Simulation summary

| formula | space group | theory | result |
|---|---|---|---|
| Hf3Pt4 | I4/mmm | PET-OMAD-S (machine-learned potential) | elastic stiffness c44 73.42 GPa; Poisson's ratio (Voigt–Reuss–Hill average) 0.323; longitudinal acoustic velocity (polycrystalline average) 3.739 km/s; isotropic aggregate V_S 1.912 km/s; θ_D from elastic constants 245.2 K |
| Pd6Cu2Zn | Fmmm | DFT-r2SCAN | density of states within about 0.2 eV of the Fermi energy 0.710 states/eV per atom; polycrystalline shear modulus in the Voigt-Reuss-Hill approximation 53.12 GPa; E_VRH 144.6 GPa; Poisson's ratio (Voigt–Reuss–Hill average) 0.361; longitudinal acoustic velocity (polycrystalline average) 4.720 km/s; isotropic aggregate V_S 2.198 km/s |